DFT results

r2SCAN+SOC run on Pt2Ge (space group P31m), Cd_Pt defect (10-fold site), 1 of 18 replaced finished: DOS near EF (about ±0.4 eV) = 0.188 states/eV per atom
r2SCAN+D3(BJ)+SOC run on Ti5CuSb2 (space group C2/c) finished: DOS near EF (about ±0.4 eV) = 1.064 states/eV per atom
mTASK run on HfZrAsP (space group P6_3mc), Sb_P defect, 1 of 8 replaced finished: DOS near EF (about ±0.4 eV) = 0.256 states/eV per atom
DFT-PBEsol run on NiCr2S4 (space group Fd-3m), V_S⁰ defect, 28-atom supercell (remark: doubtful) finished: DOS near EF (about ±0.4 eV) = 0.539 states/eV per atom, degree of spin polarisation around EF = 59.08 %, total magnetization of the cell = 18.12 μ_B, highest spin magnetic moment among all atomic sites = 2.462 μ_B
r2SCAN+SOC run on LaInAl (space group P31m), Sn substituting for In, 1 in 9 finished: DOS near EF (about ±0.4 eV) = 0.546 states/eV per atom
DFT-PBEsol run on Ti3V2C5 (space group C2/m) finished: DOS near EF (about ±0.4 eV) = 0.345 states/eV per atom
r2SCAN+D3(BJ)-ATM run on MgY3Cu8 (space group Cm), V_Y⁰ defect (next to 12 Cu, 1 Mg and 3 Y), 36-atom supercell finished: DOS near EF (about ±0.4 eV) = 0.571 states/eV per atom
DFT-HSE06 run on ZrTi3Zn8 (space group P3m1) finished: DOS near EF (about ±0.4 eV) = 0.341 states/eV per atom, degree of spin polarisation around EF = -8.28 %, highest spin magnetic moment among all atomic sites = 1.541 μ_B
r2SCAN+rVV10 run on La2Ni4AuSb3 (space group P-4m2) finished: DOS near EF (about ±0.4 eV) = 0.564 states/eV per atom
HSE03 run on Sn6InGe23C6 (space group Cm) finished: DOS near EF (about ±0.4 eV) = 0.092 states/eV per atom
DFT (LDA) run on Mg3Y3Hg3Tl2In (space group Imm2) finished: DOS near EF (about ±0.4 eV) = 0.329 states/eV per atom
HISS run on Ge9Si2C (space group P3m1), V_Ge⁰ defect (site 2 of 9), 48-atom supercell finished: DOS near EF (about ±0.4 eV) = 0.112 states/eV per atom
BLYP run on Pd9AgBi2 (space group P4/mmm), neutral Pd-on-Bi antisite, 24-atom cell finished: DOS near EF (about ±0.4 eV) = 0.865 states/eV per atom
DFT-PBEsol run on BaBiO3 (space group P-1), Ge substituting for Bi (site 2 of 2), 1 in 6 finished: DOS near EF (about ±0.4 eV) = 0.105 states/eV per atom
DFT-r2SCAN run on VGa3 (space group I4/mmm), Sn_Ga defect (site 2 of 2), 1 of 27 replaced finished: DOS near EF (about ±0.4 eV) = 0.293 states/eV per atom
AM05 run on Co2NiCu3Al6 (space group Cm) finished: DOS near EF (about ±0.4 eV) = 0.368 states/eV per atom
DFT-HSE06 run on Cd2GePbAs4 (space group Fmm2) finished: DOS near EF (about ±0.4 eV) = 0.125 states/eV per atom
DFT-HSE06 run on La3Al2 (space group P4/mbm), Ga_Al defect, dopant: Ga, 25% finished: DOS near EF (about ±0.4 eV) = 0.877 states/eV per atom
N12 run on D019 Ti3In (space group P63/mmc), Sn substituting for Ti, 1 in 18 finished: DOS near EF (about ±0.4 eV) = 1.305 states/eV per atom
optB86b-vdW run on WVS3Te (space group P3m1), As_S defect (site 5 of 6), 1 of 18 replaced finished: DOS near EF (about ±0.4 eV) = 0.378 states/eV per atom, degree of spin polarisation around EF = -10.24 %, total magnetization of the cell = 2.27 μ_B, highest spin magnetic moment among all atomic sites = 0.654 μ_B
r2SCAN+rVV10 run on CaFe2Si2 (space group I4/mmm), Al substituting for Si, 1 in 10 finished: DOS near EF (about ±0.4 eV) = 0.479 states/eV per atom, degree of spin polarisation around EF = 11.34 %, total magnetization of the cell = 19.11 μ_B, highest spin magnetic moment among all atomic sites = 2.188 μ_B
DFT-PBEsol run on GeSiC (space group I-4m2), P_Si defect, 1 of 10 replaced finished: DOS near EF (about ±0.4 eV) = 0.168 states/eV per atom
DFT-HSE06 run on ScCu4ZnAl2 (space group P4/mmm) finished: DOS near EF (about ±0.4 eV) = 0.287 states/eV per atom
r2SCAN+rVV10 run on Zr3NiSi3 (space group C2/m), Ge_Si defect (next to 1 Ni, 1 Si and 7 Zr), dopant: Ge, 16.7% finished: DOS near EF (about ±0.4 eV) = 0.467 states/eV per atom
r2SCAN+SOC run on Li2CuAs (space group P-3m1), Na_Li defect, 1 of 36 replaced finished: DOS near EF (about ±0.4 eV) = 0.061 states/eV per atom
DFT-PBEsol run on Ti4Mo4C3N5 (space group P3m1), W_Mo defect (site 2 of 4), dopant: W, 8.33% finished: DOS near EF (about ±0.4 eV) = 0.495 states/eV per atom
DFT-HSE06 run on TaRh5Ga4 (space group P4/mmm), In_Ga defect (site 2 of 2), 1 of 16 replaced finished: DOS near EF (about ±0.4 eV) = 0.280 states/eV per atom
WC run on Pt5SnSb (space group P4/mmm) finished: DOS near EF (about ±0.4 eV) = 0.395 states/eV per atom
r2SCAN+D3(BJ) run on NbW2Mo5 (space group I4/mmm), V_W⁰ defect, 32-atom supercell finished: DOS near EF (about ±0.4 eV) = 0.577 states/eV per atom
DFT-HSE06 run on CaPd3Au2 (space group P6/mmm), Pt_Pd defect, dopant: Pt, 5.56% finished: DOS near EF (about ±0.4 eV) = 0.351 states/eV per atom
DFT-r2SCAN run on Mg4Pt2Ag (space group R-3m) finished: DOS near EF (about ±0.4 eV) = 0.327 states/eV per atom
HISS run on ZrWN2 (space group P-6m2), O_N defect (next to 2 W and 3 Zr), 1 of 16 replaced finished: DOS near EF (about ±0.4 eV) = 0.285 states/eV per atom